First-principles data

* Li₁₂Mo₅O₁₇ in P-1, No. 2: HSE computed band gap 1.51 eV
* K₆CoSe₄ in P6₃mc, No. 186: HSE computed band gap 2.64 eV
* KMgVF₆ in Imma, No. 74: HSE computed band gap 3.75 eV
* LiGd4AuO8 in Cmmm: HSE computed band gap 3.63 eV
* K₂NpO₂Cl₄ in C2/m, No. 12: HSE computed band gap 3.24 eV
* GaTa4Te4S4 in F-43m: HSE computed band gap 0.52 eV
* TlCeP2S7 in P21/c: HSE computed band gap 3.34 eV
* Ca₃Ce₂PuN₆ in C2/m, No. 12: r²SCAN computed band gap 0.78 eV
* Pb₂HIO₆ in P1, No. 1: HSE computed band gap 4.08 eV
* RbLiRhF₆ in P312, No. 149: HSE computed band gap 2.27 eV
* Mg₃₀MnFeO₃₂ in P4/mmm, No. 123: HSE computed band gap 3.78 eV
* Ba2Mg12Sn7 in P-3: HSE computed band gap 0.13 eV
* Li₄PTe in P-1, No. 2: r²SCAN computed band gap 1.89 eV
* RbSn3Cl7 in C2/m: HSE computed band gap 3.11 eV
* C₄HCl₂NO₂ in P2₁/c, No. 14: HSE computed band gap 3.25 eV
* Pd₃SnTe in Pmc2₁, No. 26: HSE computed band gap 0.00 eV